Computed values

tetragonal Br5 Ni1 Rb2 in I4mm, no. 107 by HISS → effective mass of electrons 1.64 m₀
trigonal Br6 Ge1 Pb2 in P-31m, no. 162, free-standing 2D crystal, 1 layer thick by rVV10 → effective mass of electrons 0.31 m₀
monoclinic Ga1 In3 O16 V4 in C2, no. 5 by SCAN+rVV10 → effective mass of electrons 2.17 m₀
tetragonal Bi2 Ca3 O2 Sr2 in P-4m2, no. 115 by GGA-PBEsol → effective mass of electrons 0.15 m₀
Mg4SnTe4Se in Cm by r²SCAN → effective mass of electrons 0.84 m₀
LaLuGa2O6 in R32 by HSE → effective mass of electrons 0.41 m₀
monoclinic Bi3 In3 Se5 Te1 in Cm, no. 8 by r²SCAN → effective mass of electrons 0.62 m₀
Sr2PdO4 in Pbam by OFR2 → effective mass of electrons 1.36 m₀
Cs4IrS3O in P1 by r²SCAN (remark: not the ground state; doubtful) → effective mass of electrons 3.75 m₀
monoclinic As2 O6 Zn3 in P21/c, no. 14 by r²SCAN (remark: doubtful) → effective mass of electrons 0.94 m₀
triclinic Li2 S1 Se1 Si1 Te2 Zn1 in P1, no. 1 by HSE (remark: doubtful) → effective mass of electrons 0.30 m₀
monoclinic Al2 Ga3 N1 P4 in C2, no. 5 by r²SCAN (remark: doubtful) → effective mass of electrons 0.33 m₀